DFT results

Ag5F4H (#166) by vdW-DF -> calculated energy band gap 0.00 eV
Al3MoTi2 (#65) by HSE -> calculated energy band gap 0.00 eV
STiZr3 (#221) by HSE -> calculated energy band gap 0.00 eV
Ga8Pb (#139), with the lattice vectors of Al8Pb by r2SCAN+SOC -> calculated energy band gap 0.00 eV